Computed values

breakup of surface-bound Al(N(CH3)2)I into AlI and N(CH3)2 adsorbates on aluminum-terminated gamma-TiAl(110) / RPBE//rev-vdW-DF2 (remark: this method puts whole depositions too far uphill) / surface reaction energy ΔE, each adsorbate in its own cell 0.41 eV
the reaction C2H5* → CH3* + CH2* on Si-terminated TaSi2(10-12) / optB88-vdW//rev-vdW-DF2 (remark: not checked against measurements; the surface itself rearranges) / surface reaction energy ΔE, each adsorbate in its own cell -0.08 eV
amorphous Ta2O5 with 4.7 OH/nm², reaction O-H* + MoCl5 → O-MoCl4* + HCl, simulation cell cross-section 1.27 nm² / r2SCAN+rVV10 (remark: not checked against measurements; one patch of a glass that a learned potential made; other bonds change too; the slab has a lower form) / energy of the adsorbed products relative to the separated reactants -2.18 eV / overall energy change of reaction from isolated reactants to isolated products -1.93 eV / by-product desorption energy 0.25 eV
cyclo[CCHCHCHCHCH](ads) + O(ads) → cyclo[CCHCHCCHCH](ads) + OH(ads) on W(110) / r2SCAN+rVV10//rev-vdW-DF2 (remark: not checked against measurements) / surface reaction energy ΔE, each adsorbate in its own cell 1.14 eV
the reaction iPr-amd* + HI* → HiPr-amd* + I* on Cu(111), HiPr-amd: N,N'-diisopropylacetamidine, iPr-amd: N,N'-diisopropylacetamidinate / optB88-vdW//rev-vdW-DF2 (remark: not checked against measurements) / surface reaction energy ΔE, each adsorbate in its own cell -1.77 eV
reaction SiCH3* + H* → CH4* + Si* on Si-terminated MnP-type RhSi(011) (axes b < a < c) / optB88-vdW//rev-vdW-DF2 (remark: not checked against measurements) / surface reaction energy ΔE, each adsorbate in its own cell 0.07 eV
H-terminated Si(110), reaction GaCl3(g) + H* → GaCl2* + HCl(g) (exchange with a surface group; the two bonds swap partners) at a surface Si atom, periodic surface cell, 1.25 nm² / RPBE//r2SCAN+rVV10 (remark: not checked against measurements; other bonds change too) / reaction energy after desorption of the gaseous product, relative to the separated reactants 0.59 eV / reaction energy excluding product desorption (separated reactants to adsorbed products) 0.77 eV / product desorption energy -0.18 eV
H-transfer step from adsorbed CH2C(CH)OH to the Ni(111) surface, CH2C(CH)OH* → CHC(CH)OH* + H* / optB88-vdW//rev-vdW-DF2 (remark: not checked against measurements) / surface reaction energy ΔE, each adsorbate in its own cell -0.13 eV
hydroxylated ZrO2(-111) in the monoclinic phase, with 4.5 bridging OH/nm², reaction O-H* + Ru(EtCp)(NC4H4) → O-Ru(EtCp)* + pyrrole (Ru(EtCp)(NC4H4) = (ethylcyclopentadienyl)(pyrrolyl)ruthenium), simulation cell cross-section 1.33 nm² / rev-vdW-DF2//r2SCAN+rVV10 (remark: not checked against measurements) / energy of the adsorbed products relative to the separated reactants -0.85 eV / overall energy change of reaction from isolated reactants to isolated products 0.12 eV / net reaction energy with reactants and products at infinite separation and the surface annealed 0.01 eV / by-product desorption energy 0.97 eV
adsorbate-free Ir(111), reaction ZnEt2 → ZnEt* + Et* (dissociative adsorption), periodic surface cell, 1.02 nm² / RPBE//r2SCAN+rVV10 (remark: not checked against measurements) / energy of reaction, from isolated reactants to product -1.08 eV / ΔE_rxn from the separated reactants to the product, at the most favourable site found -1.15 eV
elementary step SiOCH3* → CH3O* + Si* on the Si-terminated (10-12) surface of NbSi2 / r2SCAN+rVV10//rev-vdW-DF2 (remark: not checked against measurements) / surface reaction energy ΔE, each adsorbate in its own cell -0.12 eV
amorphous Al2O3 with 7.2 OH per nm², reaction MoCl5 → MoCl4* + Cl* at a full inhibitor layer of hexafluoroacetylacetone (enol) (bound by Hhfac + OH* → C5HO2F6* + H2O; 2.7 per nm²), less one molecule per cell,, 1.11 nm² cell / r2SCAN+rVV10 (remark: not checked against measurements; in the adsorbed product the ligand only bridges to the surface; one patch of a glass that a learned potential made; the slab has a lower form) / energy of the adsorbed products relative to the separated reactants -0.54 eV